1. rhombohedral GdOPZn (R3̄m), +0.5% uniaxial strain along [1-100]: MACE-MPA-0 (machine-learned potential) strain energy per atom 0.184 meV per atom, axial stress under uniaxial loading (tensile positive) 0.686 GPa
2. CaCuP (P63/mmc), -3% uniaxial strain along [0001]: DFT (r2SCAN) strain energy per atom 4.974 meV per atom, axial stress under uniaxial loading (tensile positive) -2.973 GPa
3. low cristobalite (O₂Si), +2% uniaxial strain along [110]: DFT-PBE strain energy per atom 0.786 meV per atom, axial stress under uniaxial loading (tensile positive) 1.153 GPa
4. tetragonal F₄K₂Pd (I4/mmm), -3% biaxial strain in the (001) plane: PET-OMat-S (machine-learned potential) strain energy per atom 8.733 meV per atom, mean biaxial stress (tension positive) -2.804 GPa
5. orthorhombic GeHfNiSi (Pmn2₁), +1.2% biaxial strain in the (010) plane: SevenNet-0 (machine-learned potential) (remark: doubtful: it relaxed to a cell whose proportions differ from the given one's by over 8%) strain energy per atom 2.053 meV per atom, mean biaxial stress (tension positive) 1.698 GPa
6. wurtzite BeSe (P6₃mc), +3% biaxial strain in the (0001) plane: DFT-PBEsol strain energy per atom 16.71 meV per atom, mean biaxial stress (tension positive) 5.070 GPa
7. trigonal AsBiGaIn (P3m1), +2% biaxial strain in the (11-20) plane, other dimensions held: PET-OMat-S (machine-learned potential) strain energy per atom 7.080 meV per atom, mean biaxial stress (tension positive) 1.732 GPa
8. Ga2AlPAs2 (P3m1), +2.4% uniaxial strain along [0001]: MACE-MPA-0 (machine-learned potential) strain energy per atom 4.900 meV per atom, axial stress under uniaxial loading (tensile positive) 2.884 GPa
9. Pb3SiS8 (R-3m), +0.8% biaxial strain in the (0001) plane: DFT-PBEsol (remark: doubtful: it includes the strain energy of another functional's geometry) strain energy per atom -1.493 meV per atom
10. monoclinic AuInSn₃ (Cc), +1% biaxial strain in the (100) plane: revPBE (remark: doubtful) strain energy per atom 1.257 meV per atom
11. trigonal AlInSb₂ (P3m1), +2% uniaxial strain along [11-20], other dimensions held: DFT-PBEsol strain energy per atom 3.171 meV per atom, axial stress under uniaxial loading (tensile positive) 1.573 GPa
12. rhombohedral BiLi₂NbO₆ (R3), -2.4% uniaxial strain along [1-100]: DFT-PBEsol strain energy per atom 2.445 meV per atom, axial stress under uniaxial loading (tensile positive) -2.590 GPa
13. orthorhombic SiSn (Pmma), -3.6% biaxial strain in the (100) plane: vdW-DF-C09 strain energy per atom 28.06 meV per atom, mean biaxial stress (tension positive) -4.560 GPa
14. monoclinic GeO₄Si (P2/c), -1% biaxial strain in the (001) plane: PET-OMAD-S (machine-learned potential) strain energy per atom 2.816 meV per atom, mean biaxial stress (tension positive) -5.458 GPa
15. PdNi3Ge2Si2 (Pm), +0.8% biaxial strain in the (100) plane: DFT (LDA) (remark: doubtful) strain energy per atom 1.495 meV per atom
16. B20 CoSi, +1.6% biaxial strain in the (111) plane: PET-OMat-S+D3(BJ) (machine-learned potential) strain energy per atom 7.474 meV per atom, mean biaxial stress (tension positive) 6.912 GPa
17. monoclinic HfNi₂Si₄Zr (Pm), -1.5% biaxial strain in the (001) plane: PET-OMat-S (machine-learned potential) strain energy per atom 3.547 meV per atom, mean biaxial stress (tension positive) -2.581 GPa
18. orthorhombic HfO₅W (Pmn2₁), -1% biaxial strain in the (010) plane: PET-OMat-S (machine-learned potential) strain energy per atom 3.348 meV per atom, mean biaxial stress (tension positive) -3.778 GPa
19. hexagonal BaS₃V (P6₃/mmc), +4.5% shear strain between [0001] and [1-100]: SevenNet-l3i5 (machine-learned potential) strain energy per atom 0.156 meV per atom, σ_shear 0.077 GPa
20. hcp Ir (P6₃/mmc), +1% biaxial strain in the (0001) plane: GFN1-xTB (tight binding) strain energy per atom 3.522 meV per atom, mean biaxial stress (tension positive) 2.520 GPa
21. Bi₂GeTe₄, 2D form, +1% biaxial strain in its plane: r2SCAN+SOC strain energy per atom 1.470 meV per atom, mean in-plane stress (σxx + σyy)/2 (negative in compression) 1.002 N/m
22. monoclinic Pb₂Se₄Si (P2₁/c), -1.5% biaxial strain in the (001) plane: PET-OMAD-S (machine-learned potential) strain energy per atom 0.852 meV per atom, mean biaxial stress (tension positive) -0.364 GPa
23. VPtNi (C2/c), +1.2% biaxial strain in the (001) plane: SevenNet-0 (machine-learned potential) strain energy per atom 4.013 meV per atom, mean biaxial stress (tension positive) 3.970 GPa
24. zinc-blende InN, -3% biaxial strain in the (001) plane: PBE+D3(BJ) strain energy per atom 12.37 meV per atom, mean biaxial stress (tension positive) -4.306 GPa
25. ZrTiSe4 (P2/m), -1.5% biaxial strain in the (100) plane: r2SCAN+D3(BJ) strain energy per atom 5.083 meV per atom, mean biaxial stress (tension positive) -2.148 GPa
26. tetragonal BrClCsISn (P4/mmm), +2.4% uniaxial strain along [100]: DFT-PBE (remark: doubtful) strain energy per atom 2.561 meV per atom
27. B6N3AsP2 (Cm), +1% biaxial strain in the (001) plane: MACE-MPA-0 (machine-learned potential) strain energy per atom 2.402 meV per atom, mean biaxial stress (tension positive) 4.160 GPa
28. zinc-blende InP, +3% biaxial strain in the (001) plane: PBE+D3(BJ) strain energy per atom 11.43 meV per atom, mean biaxial stress (tension positive) 2.303 GPa
29. tetragonal K₂NbO₆Ta (P4/mmm), +3.6% shear strain between [001] and [100]: DFT-PBEsol strain energy per atom 5.030 meV per atom, σ_shear 3.510 GPa
30. tetragonal InNaO (P4/mmm), +2.4% biaxial strain in the (001) plane, other dimensions held: PET-OMAD-S (machine-learned potential) strain energy per atom 5.623 meV per atom, mean biaxial stress (tension positive) 2.085 GPa
31. Pt₂SSe₃, 2D form, +1.2% biaxial strain in its plane: PET-OMat-S (machine-learned potential) strain energy per atom 2.930 meV per atom, mean in-plane stress (σxx + σyy)/2 (negative in compression) 0.971 N/m
32. rhombohedral Ge₅Si₂Sn (R3m), +0.75% biaxial strain in the (0001) plane: PET-OMAD-S (machine-learned potential) strain energy per atom 1.111 meV per atom, mean biaxial stress (tension positive) 1.003 GPa